DFT results

formula & space group & functional & result \\
\hline
FrMn(HSO$_{4}$)(SO$_{4}$)·2H$_{2}$O & P1 & r2SCAN+U & magnetic polarization J 0.24 T \\
Rb$_{2}$MgPu$_{3}$O$_{12}$ & P$\bar{1}$ & r2SCAN+U & magnetic polarization J 0.076 T \\
Rb$_{4}$EuI$_{6}$ & R$\bar{3}$c & r2SCAN+rVV10 & magnetic polarization J 0.16 T \\
Ac$_{2}$HgIO$_{8}$ & C2/m & DFT (r2SCAN) & magnetic polarization J 0.059 T; spin polarization ratio at the Fermi level -93 % \\
CuMg$_{5}$Cl$_{12}$ & C2/m & r2SCAN+U+rVV10 & magnetic polarization J 0.030 T \\
C$_{20}$H$_{28}$CuNa$_{2}$O$_{26}$ & C2/m & r2SCAN+rVV10 & magnetic polarization J 0.016 T \\
Tl$_{2}$PaZr$_{2}$Se$_{6}$ & C2/m & r2SCAN+rVV10 & magnetic polarization J 0.11 T; spin polarization ratio at the Fermi level 46 % \\
MgRu$_{2}$Sn & P4/mmm & DFT (r2SCAN) & magnetic polarization J 0.074 T; spin polarization ratio at the Fermi level -17 % \\